Ba₁₂Ag₆In in Im-3, #204 / DFT (r2SCAN) / electrons outside the atoms per formula unit: 0.83
ScZrPd in P4mm, #99 / DFT (r2SCAN) / electrons outside the atoms per formula unit: 0.09
La₁₂Ru₆Sn in Im-3, #204 / DFT (r2SCAN) / electrons outside the atoms per formula unit: 0.55
K₆InO₄ in P6₃mc, #186 / DFT (r2SCAN) / electrons outside the atoms per formula unit: 0.23